Computed values

WMo$_{3}$S$_{3}$Se$_{5}$ (P3m1, no. 156), [0001]–[1$\bar{1}$00] shear strain: +4.5%
functional: PBE
remark: doubtful: the gap is so narrow that the bands may be inverted
electron band mass: 0.62 mₑ

LaCd$_{4}$ (I4/mmm, no. 139), [100]–[001] shear strain: +3.6%
functional: PET-OMAD-S (machine-learned potential)
strain-induced change in total energy: 2.860 meV atom⁻¹
shear stress τ: 0.994 GPa

Al2PAs (Pmn21)
functional: LDA
Voigt–Reuss–Hill shear modulus: 43.98 GPa
polycrystalline Young's modulus (Hill): 112.0 GPa

HfPtS$_{2}$Se$_{2}$, 2D sheet, under an in-plane biaxial strain of +1.6%
functional: SCAN
remark: doubtful
EA: 5.1 eV

W$_{2}$Mo$_{2}$SeTe$_{7}$ (P3m1, no. 156)
functional: PBEsol
remark: doubtful: it includes the strain energy of another functional's geometry
enthalpy of formation: -0.2 eV/atom

K$_{2}$ClBr (R$\bar{3}$m, no. 166)
functional: PBE
cell parameter a: 4.619 Å
unit-cell edge length c: 22.68 Å
ρ: 2.300 g/cm3
mean nearest-neighbour distance: 3.244 Å
shortest Br nearest-neighbour distance: 3.321 Å
largest Br–ligand distance in the first coordination shell: 3.321 Å

BaCuGaP$_{2}$ (I$\bar{4}$m2, no. 119), -1% [100] uniaxial strain
functional: PBEsol
unit-cell edge length c: 13.05 Å
ρ: 5.628 g/cm3
mean nearest-neighbour distance: 2.590 Å
shortest Ga nearest-neighbour distance: 2.417 Å
largest Ga–ligand distance in the first coordination shell: 2.429 Å

TiNbO4 (Cmmm)
functional: PET-OMAD-S (machine-learned potential)
volume per atom: 11 Å³ per atom

Sc$_{3}$Al$_{2}$N$_{5}$ (R$\bar{3}$m, no. 166), biaxial ε$_{∥}$ = -4.5%, (0001) plane
functional: PBEsol
cell parameter a: 2.921 Å
unit-cell edge length c: 37.77 Å
ρ: 4.621 g/cm3
mean nearest-neighbour distance: 2.082 Å
shortest Sc nearest-neighbour distance: 2.153 Å
largest Sc–ligand distance in the first coordination shell: 2.155 Å

TaPbPCl, 2D sheet
functional: RPBE
remark: doubtful
work function: 3.8 eV

cobalt aluminate spinel, biaxial ε$_{∥}$ = +1.2%, (001) plane
functional: PBEsol
magnetic moment per atom: 0.0 μB per atom

AlB2-type ScZn$_{2}$, at a pressure of 3 GPa
functional: r2SCAN
mean density of states in a window of roughly ±0.2 eV centred on E$_{F}$: 0.602 states/eV per atom
mean carrier speed at the Fermi energy: 5.223 10⁵ m/s

HfSiC$_{2}$ (P6$_{3}$mc, no. 186)
functional: HSE06@PBE
calculated direct band gap: 1.908 eV

PbAg$_{2}$ZrTe$_{4}$ (Cmm2, no. 35)
functional: SevenNet-l3i5 (machine-learned potential)
enthalpy of formation: -0.4 eV/atom

Lu$_{3}$Gd$_{2}$Si$_{3}$ (P6$_{3}$/mcm, no. 193)
functional: PBE+U
magnetic moment per atom: 1.9 μB per atom

sodium hydrosulfide (Pbcm, no. 57)
functional: PBEsol+D3(BJ)
volume per atom: 15 Å³ per atom